Computed values

Crystal	Symmetry	Case	Theory	Calculated energy gap [eV]
Sn<sub>3</sub>Au<sub>3</sub>AgIn<sub>2</sub>	P3m1	with the lattice vectors of In<sub>2</sub>CuAu<sub>3</sub>Sn<sub>3</sub>	HSE	0.0
C<sub>2</sub>H<sub>10</sub>N<sub>2</sub>O<sub>5</sub>	P2<sub>1</sub>2<sub>1</sub>2	ε<sub>biax</sub> = +0.8% in the (100) plane	rVV10	3.3
LuBiO3	R3c	-	optB88-vdW	3.2
NiVNb<sub>2</sub>	Ama2	ε_[010] = -1.6%, uniaxial	HSE	0.0
TlAlAu<sub>2</sub>Ti<sub>2</sub>	P-4m2	-	r2SCAN+rVV10	0.6
InCu<sub>3</sub>PbS<sub>4</sub>	Ama2	-	HSE	1.8
Sc2Si4O11	P-1	-0.8% uniaxial strain along [100]	GW (G0W0@HSE06)	7.7
ordered Cd<sub>0.25</sub>Hg<sub>0.25</sub>Zn<sub>0.5</sub>S	I-42m	ε_[001] = -1%, uniaxial	GGA-PBEsol	1.0
CaC<sub>2</sub>N<sub>2</sub>S<sub>2</sub>	C2/c	-	r2SCAN+D4	3.8
Ta3N5	Cmcm	-	r²SCAN	1.6
BiAlAg<sub>2</sub>O<sub>4</sub>	P2/m	-	SCAN	1.4
Sc<sub>3</sub>S	Cmcm	ε_[010] = +3%, uniaxial	r²SCAN	0.0
SnAg<sub>2</sub>BaSe<sub>2</sub>Te<sub>2</sub>	Fmm2	-	HSE12s	0.9
AlBiO<sub>3</sub>	R-3c	-	WC	2.5
Cd<sub>2</sub>ZnC<sub>10</sub>N<sub>4</sub>O<sub>8</sub>H<sub>14</sub>Cl<sub>4</sub>	P-1	-	PBEsol+SOC	2.5
Ta<sub>2</sub>Lu<sub>3</sub>Y<sub>3</sub>O<sub>14</sub>	C2	shear strain of +2.4% between the [010] and [001] directions	r2SCAN+rVV10	3.9